DFT results

4H-SiC(11-20), originally bare, with an adsorbed HF density of 14.9 nm⁻², 1.07 nm² cell / r2SCAN+rVV10 (remark: a rebuilt layer, which a real surface needn't reach) / broken back-bond count per simulation cell: 14
HBr/anatase-TiO2(001) (coverage 0.8 nm⁻², clean starting surface), 1.28 nm² cell / r2SCAN+rVV10 (remark: a rebuilt layer, which a real surface needn't reach; the starting surface has a lower form) / broken back-bond count per simulation cell: 4
initially bare Ir(100), after adsorbing 10.2 S per nm², 1.18 nm² cell / r2SCAN+rVV10 / broken back-bond count per simulation cell: 0
clean ZrN(100) surface after uptake of 4.8 Br atoms/nm², 0.84 nm² cell / r2SCAN+rVV10 / broken back-bond count per simulation cell: 0
initially bare rutile SnO2(110), after replacing 0.8 O per nm² by S, 1.29 nm² cell / r2SCAN+rVV10 (remark: sensitive to the slab's thickness) / broken back-bond count per simulation cell: 0
OH-terminated Si(111) face (OH:Si = 1:1 in the top layer) after 2.6 OH per nm² are replaced by Cl, 1.15 nm² cell / r2SCAN+rVV10 / broken back-bond count per simulation cell: 0
initially bare cubic TaN(100) after substitution of 1.3 N per nm², each by 2 O, 0.77 nm² cell / r2SCAN+rVV10 (remark: a rebuilt layer, which a real surface needn't reach; r2SCAN+rVV10's magnetism here may be an artefact; the starting surface has a lower form) / broken back-bond count per simulation cell: 22